SrAg3F6 (Cmmm) was studied in HSE06, where its computed least direct gap equals 2.10 eV, its computed band gap with spin-orbit coupling equals 2.07 eV, its density equals 4.97 g/cm³ and its energy above competing phases equals 28 meV/atom.
SrRh6As4 (P-6m2) was studied in r2SCAN, where its bulk modulus equals 179 GPa.
Within a search for hops corrected in HSE06 (with a learned potential, which alone relaxed some or all structures), antifluorite Na2Se (Fm-3m) (ion: Na, by: vacancy, directions: 1) is found to have a migration barrier for Na by vacancies along the easiest path, by HSE06 of 0.30 eV.
Within r2SCAN, Ti3SnN (Cmcm) is found to have a density of 6.14 g/cm³, an energy above competing phases of -32 meV/atom, a cohesive energy of 5.50 eV/atom and a states at Fermi level of 0.62 per eV per atom.
The (013) surface of MnPd2 (Pnma) was studied in r2SCAN, where its work function equals 4.6 eV.
Within derived from DFT (r2SCAN), AgCdAlTe3 (Cm) is found to have a band gap of the r2SCAN run from which G0W0 starts of 0.95 eV.
Within r2SCAN+U, the CrGeSbO6(100) surface (P-42_1m) is found to have a surface energy of 1.3 J/m².
Within r2SCAN+rVV10, Bi2SeS2 (Pnma) is found to have a volume of 26 Å³ per atom.